{"compound": "Al4P3N", "system": "2D sheet", "method": "revTPSS", "remark": "doubtful: it includes the strain energy of another functional's geometry", "alloy formation energy referenced to the corresponding AlN and AlP sheets [meV per atom]": 109.1}